First-principles data

Zr2N2Se (P63/mmc)
functional: LDA
remark: doubtful: it includes the strain energy of another functional's geometry
formation enthalpy: -2.0 eV per atom

MnPd₃PtZn₃ (Pmmm, orthorhombic)
functional: GGA-PBEsol
formation enthalpy: -0.5 eV per atom